Task: estimate the HISS result for H interstitial in 3:1:2 (In:Mg:Zn) amorphous In-Mg-Zn oxide (remark: a learned potential made the glass; leaves out levels buried in the valence band).
Answer: site-to-site spread (SD) of the occupied H Kohn-Sham eigenvalue, charge state -1 0.15 eV

Q: What does HSE06 hybrid DFT give for H interstitial in an amorphous In-Si mixed oxide (In:Si = 14:1 by moles of metal) (remark: a learned potential made the glass; probably too shallow; leaves out levels buried in the valence band)?
A: The site-to-site spread (SD) of the occupied H Kohn-Sham eigenvalue, charge state -1 is 0.19 eV.

Q: What does DD-PBE0 give for interstitial H in amorphous In-Sn-Zn oxide (In:Sn:Zn = 1:1:1) (remark: a learned potential made the glass; leaves out levels buried in the valence band)?
A: The site-to-site spread (SD) of the occupied H Kohn-Sham eigenvalue, charge state -1 is 0.20 eV.